Q: What does DFT-PBEsol give for Sc8AlIn3Se4 (R-3m) (remark: doubtful: the cell and its end members may not have kept one structure)?
A: The energy of mixing from Sc2InSe and Sc2AlSe in the R-3m structure is 5.213 meV/atom.